DFT results

## the reaction Al(CH3)3* → Al(CH3)2* + CH3* on Al/Ni-terminated NiAl(110) precovered with 8.5 CO per nm², 0.94 nm² cell
optB88-vdW//rev-vdW-DF2 results
remark: the same calculation in rev-vdW-DF2 missed its lab check on clean surfaces' barriers; the barrier may be far too high, as the top wasn't joined to the reactant; no saddle, as the path falls straight to the products
proposed-path peak energy vs. separately adsorbed products: 0.37 eV

## the reaction MoO2I2* → MoO2I* + I* on Mo(110) precovered with 10.7 O per nm², 1.12 nm² cell
rev-vdW-DF2 results
remark: this method missed its lab check on clean surfaces' barriers; the layer rearranges into a higher form than its reference, and a lower one may exist; the layer has a lower arrangement that the search missed; the barrier may be far too high, as the path may not begin at the reactant's lowest pose; no saddle was found on the path
proposed-path peak energy vs. separately adsorbed products: 1.06 eV

## the reaction CuCl* → Cu* + Cl* on Al-terminated θ-CuAl2(001) precovered with 21.9 Cu per nm², 1.46 nm² cell
rev-vdW-DF2 results
remark: this method missed its lab check on clean surfaces' barriers; the surface itself rearranges; the layer rearranges into a lower form than its reference; the layer has a lower arrangement that the search missed; the layer is metastable; no saddle was found on the path; a reactant or product has no intact minimum; the top lies below the separated reactants or products
proposed-path peak energy vs. separately adsorbed products: -0.11 eV

## the reaction H2* → 2 H* on Ir(111) precovered with 3.1 acac per nm², 1.61 nm² cell, acac: acetylacetonate
r2SCAN+rVV10//rev-vdW-DF2 results
remark: the same calculation in rev-vdW-DF2 missed its lab check on clean surfaces' barriers; the layer rearranges into a lower form than its reference; the layer has a lower arrangement that the search missed; the search may have missed a lower arrangement of the layer; no saddle, as the path falls straight to the products; the top lies below the separated reactants or products
proposed-path peak energy vs. separately adsorbed products: 0.57 eV

## AlH(CH₃)₂F* → Al(CH₃)₂F* + H* on F-precovered, Al-terminated RuAl(100) (13.0 F/nm²), slab cell with a surface area of 1.07 nm²
rev-vdW-DF2 results
remark: this method missed its lab check on clean surfaces' barriers; the layer rearranges into a higher form than its reference, and a lower one may exist; an adsorbed state may be short-lived; the surface itself rearranges; no saddle, and the path may rise further
proposed-path peak energy vs. separately adsorbed products: 0.32 eV

## the reaction O3* → O2* + O* on Rh(111) precovered with 1.9 acac per nm², 1.57 nm² cell, acac: acetylacetonate
r2SCAN+rVV10//rev-vdW-DF2 results
remark: the same calculation in rev-vdW-DF2 missed its lab check on clean surfaces' barriers; the layer rearranges into a higher form than its reference, and a lower one may exist; no saddle, as the path falls straight to the products; the slab's lower magnetic state isn't used; a reactant or product has no intact minimum
proposed-path peak energy vs. separately adsorbed products: 2.56 eV
E_max of the proposed path vs. gas-phase reactant: -3.32 eV